{"formula": "Ga2TaScAs2(110)", "sg": "F222", "case": "4.4 Å film", "xc": "revPBE", "density of states N(E) averaged over approximately EF ± 0.2 eV [states/eV per atom]": 0.424}
{"formula": "CuBiOTe", "sg": "P4/nmm", "case": "(100) surface, 4.1 Å film", "xc": "PBE", "density of states N(E) averaged over approximately EF ± 0.2 eV [states/eV per atom]": 0.138}
{"formula": "PdCo(100)", "sg": "Pmmn", "case": "7.9 Å film", "xc": "PBEsol", "density of states N(E) averaged over approximately EF ± 0.2 eV [states/eV per atom]": 1.097, "spin polarization near EF [%]": -73.97, "maximum local spin moment [μB]": 2.045}
{"formula": "Ga3Zr", "sg": "I4/mmm", "xc": "r²SCAN+rVV10", "density of states N(E) averaged over approximately EF ± 0.2 eV [states/eV per atom]": 0.258, "average band velocity magnitude at EF [10⁵ m/s]": 7.907}
{"formula": "Fe (iron)", "sg": "Fm-3m", "xc": "r2SCAN", "remark": "doubtful", "density of states N(E) averaged over approximately EF ± 0.2 eV [states/eV per atom]": 1.538, "average band velocity magnitude at EF [10⁵ m/s]": 3.882}
{"formula": "2H-elemental silver(0001)", "case": "7.2 Å film", "xc": "PBEsol", "remark": "doubtful", "density of states N(E) averaged over approximately EF ± 0.2 eV [states/eV per atom]": 0.312}
{"formula": "Ni2RuSi6(100)", "sg": "I4/mmm", "case": "5.8 Å film", "xc": "r2SCAN", "density of states N(E) averaged over approximately EF ± 0.2 eV [states/eV per atom]": 0.426}
{"formula": "Mn2NiZn", "sg": "P4/mmm", "xc": "PBE", "density of states N(E) averaged over approximately EF ± 0.2 eV [states/eV per atom]": 0.671, "average band velocity magnitude at EF [10⁵ m/s]": 3.280, "spin polarization near EF [%]": -45.08, "maximum local spin moment [μB]": 3.227}
{"formula": "C16 FeZr2(101)", "case": "10.4 Å film", "xc": "PBEsol", "density of states N(E) averaged over approximately EF ± 0.2 eV [states/eV per atom]": 1.218}
{"formula": "CuNaAs", "sg": "P6_3/mmc", "xc": "PBE", "density of states N(E) averaged over approximately EF ± 0.2 eV [states/eV per atom]": 0.646}
{"formula": "ZrTe2", "sg": "P-3m1", "case": "sheet, 4 layers", "xc": "LDA", "density of states N(E) averaged over approximately EF ± 0.2 eV [states/eV per atom]": 0.343}
{"formula": "In", "sg": "I4/mmm", "xc": "MS2", "density of states N(E) averaged over approximately EF ± 0.2 eV [states/eV per atom]": 0.458, "average band velocity magnitude at EF [10⁵ m/s]": 14.94}